Computed values

| crystal | symmetry | system | method | remark | result |
|---|---|---|---|---|---|
| C2/c LaNbO4(22-1) on F-43m AlAs(111)A | - | - | r²SCAN+rVV10 | - | work of separation 1.49 J/m²; minimum interfacial distance 1.75 Å; interface dipole barrier -0.437 eV |
| Au(111) (Fm-3m) on top of AuSn(0001) (P6₃/mmc) | - | - | r²SCAN+rVV10 | - | minimum interfacial distance 2.66 Å |
| YRh₂(100) (Fd-3m) on top of Bi₂GeTe₄(0001) (R-3m) | - | - | r²SCAN+rVV10 | - | minimum interfacial distance 2.58 Å; interface dipole barrier -1.10 eV |
| chalcopyrite BeSnAs₂ | - | (102) slab | r²SCAN+rVV10 | - | E_surf 1.01 J/m² |
| ZrIr₃(100) (Pm-3m) on top of PbZrO₃(100) (Pbam) | - | - | r²SCAN+rVV10 | this method failed a lab check: work of separation | work of separation 1.35 J/m² |
| AlN(10-10) (P6₃mc) on top of Ba₂Bi₂O₅(100) (P2₁/c) | - | - | r²SCAN+rVV10 | - | work of separation 1.38 J/m²; minimum interfacial distance 1.78 Å; interface dipole barrier 1.39 eV |
| Ba₃Al/a-SiO₂ gate stack | - | - | r2SCAN | a learned potential made the glass | effective work function 2.79 eV; vacuum WF of the gate electrode with the dielectric removed 2.33 eV |
| W₅Si₃(101) (I4/mcm)/Ba₃P₂O₈(0001) (R-3m) | - | - | r²SCAN+rVV10 with HSE06 band edges | this method failed a lab check: a barrier's change between two metals on one substrate | n-type Schottky barrier 2.81 eV; p-type Schottky barrier 4.24 eV |
| InSe(0001) (R3m) on top of AlAs(111)A (F-43m) | - | - | r²SCAN+rVV10 | - | work of separation 0.414 J/m²; minimum interfacial distance 2.84 Å; interface dipole barrier -0.455 eV |
| Ni(111) (Fm-3m) on top of ZnGeO₃(0001) (R-3) | - | - | r²SCAN+rVV10 | - | minimum interfacial distance 2.51 Å; interface dipole barrier 0.222 eV |
| Hf3Co on amorphous Al2O3 | - | - | r²SCAN with HSE06 band edges | a learned potential made the glass; doubtful | p-type Schottky barrier 4.78 eV |
| Sb₂Te₂Se(0001) (R-3m) on PbSe(111) (Fm-3m) | - | - | r²SCAN+rVV10 with HSE06 band edges | - | ΔEv (Sb₂Te₂Se relative to PbSe) -0.347 eV; ΔEc (Sb₂Te₂Se relative to PbSe) -0.451 eV |
| La(0001) (P6₃/mmc) on top of CuScO₂(10-10) (P6₃/mmc) | - | - | r²SCAN+rVV10 | this method failed a lab check: work of separation | work of separation 1.63 J/m² |
| 1L-GeI₂/1L-GeH | - | - | r²SCAN+rVV10 with HSE06 band edges | this method failed a lab check: barrier for holes | ΔEv (GeH relative to GeI₂) 1.13 eV |
| AlInAs₂(112) (P-4m2) [zincblende (110)] on HgCdTe₂(100) (P-4m2) [zincblende (110)] | - | - | r²SCAN+rVV10 with HSE06 band edges | - | ΔEv (AlInAs₂ relative to HgCdTe₂) 0.0535 eV; ΔEc (AlInAs₂ relative to HgCdTe₂) 1.02 eV |
| SrAl₄O₇(110) (C2/c) on top of Ba₂NF(01-12) (R-3m) | - | - | r²SCAN+rVV10 | - | work of separation 1.39 J/m²; minimum interfacial distance 1.72 Å; interface dipole barrier 1.07 eV |
| 1L-WS₂/1L-In2Se3-tet | - | - | HSE06 with r²SCAN's spin-orbit shift | - | computed band gap Eg of In₂Se₃-tet 1.50 eV; computed band gap Eg of WS₂ 2.04 eV |
| BeO(11-20) (P6₃mc) on Te₂O₅(10-1) (P2₁), lattice match 3 | - | - | r²SCAN+rVV10 with HSE06 band edges | - | ΔEv (BeO relative to Te₂O₅) 0.222 eV; ΔEc (BeO relative to Te₂O₅) 6.48 eV |
| RhF₃(01-12) (R-3c) on GaF₃(01-12) (R-3c) | - | - | r²SCAN+rVV10 with HSE06 band edges | - | ΔEv (RhF₃ relative to GaF₃) 3.15 eV; ΔEc (RhF₃ relative to GaF₃) -1.41 eV |
| Zn₂SnS₄ | I-42m | - | HSE06 | - | computed direct gap Eg^dir 2.82 eV; computed Eg^SOC 2.81 eV |
| Au(100) (Fm-3m) on top of MgSiAs₂(100) (I-42d), lattice match 4 | - | - | r²SCAN+rVV10 | this method failed a lab check: work of separation | work of separation 1.65 J/m² |
| TiNBr on HfSe3 | - | - | r²SCAN+rVV10 with HSE06 band edges | unreliable, as it has next to no gap; this method failed a lab check: barrier for holes | ΔEv (HfSe₃ relative to TiNBr) 1.28 eV |
| P-4m2 InGaP2(112) [zincblende (110)] on Fd-3m ZnGa2O4(110) | - | - | r²SCAN+rVV10 with HSE06 band edges | - | ΔEv (InGaP₂ relative to ZnGa₂O₄) 2.85 eV; ΔEc (InGaP₂ relative to ZnGa₂O₄) 0.216 eV |
| FeAs₂(101) (Pnnm) on top of Ba₃P₄(110) (Fdd2) | - | - | r²SCAN+rVV10 | - | work of separation 1.13 J/m²; minimum interfacial distance 2.27 Å |